First-principles data

Within r2SCAN+D3(BJ), Rb2N3I (space group P4/mbm) is found to have a calculated band gap of 4.8 eV.